First-principles data

Cr2MnFeAl2 in P4mm | r²SCAN with spin–orbit coupling | m_L(Mn) with spins along the c direction 0.009 μ_B | m_L(Fe) with spins along the c direction 0.041 μ_B | m_orb(Mn) for M ∥ [1 1̄ 0] 0.013 μ_B | m_orb(Fe) for M ∥ [1 1̄ 0] 0.044 μ_B
VFeRuIr in Pmmm, orthorhombic | r2SCAN meta-GGA | V_zz at the Ir nucleus 16.0 ×10²¹ V/m² | iridium electric field gradient (EFG) asymmetry parameter 0.31
alpha-quartz SiO2 in P3221, N on O's site next to a vacancy of O | r2SCAN meta-GGA (remark: N_O–v_O(+1) is lower with its parts further apart) | complex binding energy (N_O⁰ + V_O⁺ → (N_O-V_O)⁺, > 0 is attractive) 2.22 eV
Al₂CO in R3̄m, rhombohedral | r²SCAN with spin–orbit coupling (remark: The undoped crystal's own electrons and holes change the coefficient by 10 μV/K or more up to 10¹⁸ per cm³ at 900 K, and the second set's often at heavier doping and lower temperature too. Those values hang on the gap, and on giving electrons and holes the same relaxation time. r2SCAN usually makes a gap too narrow. HSE06 gives these bands a gap of 1.76 eV) | undoped electrical conductivity over relaxation time along the a axis at 600 K 5.5e-05 ×10¹⁸ per Ω m s | undoped electrical conductivity over relaxation time along the c axis at 600 K 6.2e-05 ×10¹⁸ per Ω m s
Sr₂FeAlO₅ in Cmc2₁, orthorhombic | r²SCAN+U | Curie-Weiss temperature θ_CW -79 K
InAs(100)–MoN interface | r2SCAN meta-GGA | γ_int 1.03 J m⁻²
AgZnGaSe₃ in Cm, monoclinic | GW (G0W0@r²SCAN) | calculated energy band gap 1.43 eV
TiIrCuZn in I4̄m2, tetragonal, recoil-free γ-ray resonance absorption by iridium-193 | r2SCAN meta-GGA | ΔE_Q(Ir) -2.40 mm/s | V_zz at the Ir nucleus -15.6 ×10²¹ V/m² | iridium electric field gradient (EFG) asymmetry parameter 0.00
CsAuCl₂ in P6₃/mmc, hexagonal, recoil-free γ-ray resonance absorption by gold-197 | r²SCAN+rVV10 | ΔE_Q(Au) -4.36 mm/s | V_zz at the Au nucleus -41.1 ×10²¹ V/m² | gold electric field gradient (EFG) asymmetry parameter 0.00
Ti₃V₂W(PO₄)₆ in R3, rhombohedral | r²SCAN+U shifted to the HSE06 gap | absorption coefficient at 589 nm from direct transitions 3.5 per μm
MnNiPd₆ in P4/mmm, tetragonal | r2SCAN meta-GGA | ρλ along the worst axis 9.60 ×10⁻¹⁶ Ω m² | spin polarisation of the current 46 %
Pd4AuAl in C2/m | r2SCAN meta-GGA | V_zz at the Au nucleus -6.18 ×10²¹ V/m² | gold electric field gradient (EFG) asymmetry parameter 0.74 | absolute value of the nuclear quadrupole coupling constant of gold 81.7 MHz | highest Au NQR frequency 44.5 MHz